Calculated properties

[PBE] DyNbS4 [I-4m2], at 3 GPa: magnetic moment = 0.85 μ_B/atom
[RPBE] trigonal CdZn₂S₃ [P3m1, no. 156], -2.4% uniaxial strain parallel to [1-100]: electron band mass = 0.17 m_e